First-principles data

r²SCAN run on BiRhIrO6 [P42nm] finished: per-atom electron population of the occupied Bi(6s) states = 1.4, barycentre of the filled part of the Bi 6s band referenced to the Fermi energy = -9.13 eV, per-atom electron population of the occupied Bi(6p) states = 1.1, barycentre of the filled part of the Bi 6p band referenced to the Fermi energy = -5.73 eV, per-atom electron population of the occupied Rh(4d) states = 7.1, barycentre of the filled part of the Rh 4d band referenced to the Fermi energy = -3.02 eV
r²SCAN run on monoclinic Rb5OsO6 [C2/m, #12] finished: effective mass of electrons = 3.00 m₀
r²SCAN+rVV10 run on cubic Au3VSe4 [P-43m, #215] finished: calculated band-gap energy = 0.72 eV
r²SCAN+rVV10 run on monoclinic Cs3Bi7Se12 [Cm, #8] finished: formation energy = -0.72 eV atom⁻¹